Simulation summary

| formula | space group | case | functional | result |
|---|---|---|---|---|
| orthorhombic ZrTiNbN3 | Imm2 | (010) face, film 8.8 angstroms in thickness | WC | density of states N(E) averaged over approximately E_F ± 0.2 eV 0.455 states/eV per atom |
| NbCd3 | - | (111) film, about 12 Å thick, with Ag for the outermost Cd | PBEsol | mean NN distance 2.902 Å; geometric thickness (center to center of the outermost atoms) 9.549 Å; separation between a replacement atom and the closest atom in the rest of the thin film 2.870 Å |